Calculated properties

[r2SCAN] Sr3CaF8 [I4/mmm], Na substituting for Ca, 1 in 4: substitution energy = 7.64 eV
[PBEsol] Mg2Cd4SeTe5 [Pmm2], gold incorporated on the magnesium sublattice (AuMg) (site 2 of 2), 1 in 4: substitution energy = 2.36 eV